First-principles data

Within r2SCAN, tetragonal Pd3MnY2Si4 [P-4m2] is found to have a formation enthalpy of -0.90 eV atom⁻¹.
Within r²SCAN+rVV10, monoclinic C2H6O6P2Pu [P21/c] is found to have a formation enthalpy of -1.56 eV atom⁻¹.
Within r2SCAN, orthorhombic CuRh4Mn3 [Pmmm] is found to have a formation enthalpy of -0.29 eV atom⁻¹.
Within r²SCAN+rVV10, monoclinic C15H22O [P21] is found to have a formation enthalpy of -0.14 eV atom⁻¹.
MgZnIn [F-43m] was studied in r2SCAN, where its formation enthalpy equals -0.11 eV atom⁻¹.
monoclinic CePI [C2/m] was studied in r²SCAN+rVV10, where its formation enthalpy equals -1.46 eV atom⁻¹.
HfNb3Fe8 [P3m1] was studied in r2SCAN, where its formation enthalpy equals -0.07 eV atom⁻¹.
Within r²SCAN+rVV10, monoclinic Au2BaGeSe2S2 [C2] is found to have a formation enthalpy of -0.81 eV atom⁻¹.
VOF [Ama2] was studied in r²SCAN+U, where its formation enthalpy equals -2.84 eV atom⁻¹.
Within r2SCAN, tetragonal Al2Cu2PdNiHf2 [P-4m2] is found to have a formation enthalpy of -0.56 eV atom⁻¹.
tetragonal RhRu3Y4 [P4/mmm] was studied in r2SCAN, where its formation enthalpy equals -0.45 eV atom⁻¹.
tetragonal ZnNi9As2 [I4/mmm] was studied in r2SCAN, where its formation enthalpy equals -0.11 eV atom⁻¹.
orthorhombic Au2Pt2La5 [Cmce] was studied in r2SCAN, where its formation enthalpy equals -0.95 eV atom⁻¹.
monoclinic ZrSc2YN4 [P2/m] was studied in r2SCAN, where its formation enthalpy equals -2.06 eV atom⁻¹.
Within r²SCAN+rVV10, monoclinic ULiRb2Te4 [P2/m] is found to have a formation enthalpy of -1.07 eV atom⁻¹.
orthorhombic Ca2RbBr5 [Immm] was studied in r²SCAN+rVV10, where its formation enthalpy equals -2.22 eV atom⁻¹.
Within r2SCAN, rhombohedral Al8LaCa3 [R3m] is found to have a formation enthalpy of -0.40 eV atom⁻¹.
monoclinic PdPbH2F8 [C2/m] was studied in r²SCAN+rVV10, where its formation enthalpy equals -1.80 eV atom⁻¹.
Within r²SCAN+rVV10, orthorhombic SnLa3N2 [Pmmn] is found to have a formation enthalpy of -1.33 eV atom⁻¹.
SrTa2O3(PO4)2 [R-3m] was studied in r2SCAN, where its formation enthalpy equals -2.92 eV atom⁻¹.
monoclinic OsCuSrO5 [C2/c] was studied in r2SCAN, where its formation enthalpy equals -1.60 eV atom⁻¹.
orthorhombic BiAuRb2 [Cmcm] was studied in r²SCAN+rVV10, where its formation enthalpy equals -0.48 eV atom⁻¹.
rhombohedral NpY3Cs4Te8 [R-3m] was studied in r²SCAN+rVV10, where its formation enthalpy equals -1.61 eV atom⁻¹.
Na4PmTm3Te8 [R-3m] was studied in r²SCAN+rVV10, where its formation enthalpy equals -1.55 eV atom⁻¹.
Within r2SCAN, La6CoAu2N [P21/c] is found to have a formation enthalpy of -0.64 eV atom⁻¹.
La8Ti [I4/mmm] was studied in r2SCAN, where its formation enthalpy equals 0.09 eV atom⁻¹.
monoclinic Hg2PBrCl [C2/m] was studied in r²SCAN+rVV10, where its formation enthalpy equals -0.52 eV atom⁻¹.
Within r2SCAN, Na2Mo4O13 [P-1] is found to have a formation enthalpy of -2.14 eV atom⁻¹.
Within r²SCAN+rVV10, rhombohedral La8Ge3PTe4 [R-3m] is found to have a formation enthalpy of -1.61 eV atom⁻¹.
Sr2CaCu3O6 [P4/mmm] was studied in r2SCAN, where its formation enthalpy equals -1.90 eV atom⁻¹.
orthorhombic SnPdCu2 [Pmmn] was studied in r2SCAN, where its formation enthalpy equals -0.18 eV atom⁻¹.
orthorhombic AuPtCa6 [Amm2] was studied in r2SCAN, where its formation enthalpy equals -0.56 eV atom⁻¹.